First-principles data

compound; space group; system; method; remark; result
CoNi3Si4; Pm; -; GGA-PBEsol; -; "crystal density 6.154 g cm⁻³; average nearest-neighbor distance 2.257 Å; length of lattice vector a 5.105 Å; cell length b 3.276 Å; length of lattice vector c 11.21 Å; β angle of the conventional unit cell 90.03 °"
3C-carborundum; F4̄3m, No. 216; neutral silicon vacancy defect, 32 atoms per supercell; r²SCAN; -; "total magnetization of the cell 2 Bohr magnetons; largest on-site spin moment 0.247 Bohr magnetons"
Sn₂Si₃Ge₅C₁₀; C2, No. 5; -; r²SCAN; -; "crystal density 5.485 g cm⁻³; average nearest-neighbor distance 1.964 Å; length of lattice vector a 4.593 Å; cell length b 23.11 Å; length of lattice vector c 4.592 Å; β angle of the conventional unit cell 90.00 °"
Pb₃CdSe₂Te₂; R3̄m, No. 166; neutral tellurium-on-selenium antisite defect, 32-atom supercell, referenced to the pure elements; PET-MAD-S 1.6 (machine-learned potential); -; E_f 0.4 eV
TaSn₂S₅Se; Cm, No. 8; sheet, 1L; LDA; -; density of states N(E) averaged over approximately E_F ± 0.2 eV 0.212 states/eV per atom
ZrTi₃Si₈; Amm2, No. 38; germanium replacing silicon (next to 2 Si and 4 Ti), 4.17% Ge-doped; GGA-PBEsol; -; density of states N(E) averaged over approximately E_F ± 0.4 eV 0.289 states/eV per atom
tin(IV) oxide; P3₂21, No. 154; (0001) facet, thickness t = 12.5 Å; r2SCAN+rVV10; -; surface energy 0.7 J m-2
HfWC; P3m1; (11-20) surface, 4.6 Å film; GGA-PBEsol; -; density of states N(E) averaged over approximately E_F ± 0.2 eV 0.586 states/eV per atom
γ-trigermanium tetranitride; Fd3̄m, No. 227; -; r²SCAN; -; average electron effective mass 0.39 m0
Ge₂SiN₄; R3m, No. 160; -; PET-MAD-S 1.6 (machine-learned potential); -; E_f -0.4 eV/atom
PtNi₃Si₄; R3, No. 146; neutral platinum-on-silicon antisite defect (next to 6 Ni, 1 Pt and 6 Si), 32-atom supercell, referenced to the pure elements; PET-MAD-S 1.6 (machine-learned potential); -; E_f -1.4 eV
β-MgCl2; P-3m1; Au substituting for Mg, 1 in 9; PBE+D3(BJ); -; "length of lattice vector a 3.656 Å; length of lattice vector c 5.882 Å; ⟨d⟩ from the doped site to its 6 NNs 2.616 Å; volume change per atom 2.065 %"
BiSbSeTe2; Pm; sheet, 1 layer; PBE+D3(BJ); doubtful; valence band maximum below the vacuum level 5.1 eV
CoWP; Pnma, No. 62; (0 1 0) facet, thickness t = 3.8 Å; GGA-PBE; -; density of states N(E) averaged over approximately E_F ± 0.2 eV 1.050 states/eV per atom
Sn₅Si₃; P4̄3m, No. 215; -; GGA-PBE; -; "crystal density 4.689 g cm⁻³; average nearest-neighbor distance 2.675 Å; length of lattice vector a 6.215 Å; average distance d_avg from Si to the 4 nearest atoms 2.657 Å; average distance d_avg from Sn to the 4 nearest atoms 2.714 Å"
FeB-type lanthanum monosilicide; -; (0 0 1) facet, thickness t = 11.9 Å; PBE+D3; -; density of states N(E) averaged over approximately E_F ± 0.2 eV 0.914 states/eV per atom
TiNbRu4Al2; R-3m; (11-20) surface, 10.7 Å film; GGA-PBEsol; -; surface energy 2.7 J m-2
NiAs-type PtSn; P63/mmc; (10-10) surface, 3.6 Å film; WC; doubtful: it includes the strain energy of another functional's geometry; surface energy 1.1 J m-2
fcc metallic lithium; -; (0 0 1) facet, thickness t = 19.4 Å; GGA-PBEsol; -; density of states N(E) averaged over approximately E_F ± 0.2 eV 0.495 states/eV per atom
Ir₂ZnB₂; I4/mmm, No. 139; (1 0 1) facet, thickness t = 5.8 Å; GGA-PBE; -; work function 4.6 eV
Ge2SSe; P21/m; sheet, 1 layer; rev-vdW-DF2; -; electron affinity (EA) 3.5 eV
aluminum orthoniobate; Pbcn, No. 60; (0 1 0) facet, thickness t = 11.3 Å; GGA-PBEsol; -; electron affinity (EA) 4.1 eV
LaPtInSi₂; Pmm2, No. 25; germanium replacing silicon (site 3 of 4), 25% Ge-doped; revPBE; -; density of states N(E) averaged over approximately E_F ± 0.4 eV 0.369 states/eV per atom
L21 CrCo₂Si; -; (1 1 0) facet, thickness t = 5.9 Å; optB88-vdW; -; magnetic moment per atom 0.6 μ_B/atom